Simulation summary

| Crystal | Space group | Theory | Remark | Heat of formation [eV per atom] |
|---|---|---|---|---|
| Pd3IrAs8 | R-3 | r2SCAN | - | -0.39 |
| ZnSr2Ba | P4mm | PBEsol | - | -0.08 |
| ZnRbI3 | C2/m | LDA | doubtful: it includes the strain energy of another functional's geometry | -1.29 |
| CuPd2Hf | I4/mmm | r2SCAN+SOC | doubtful: it includes the strain energy of another functional's geometry | -0.65 |
| AlGa2Ni | Cmcm | PET-OMat-S (machine-learned potential) | - | -0.26 |
| Hf6Sn2Ge | P-62m | SevenNet-0 (machine-learned potential) | - | -0.46 |
| Bi2CaO6 | P-31m | r2SCAN | - | -1.50 |
| NaLiMg4In2Se8 | Pm | BLYP | doubtful: it includes the strain energy of another functional's geometry | -1.15 |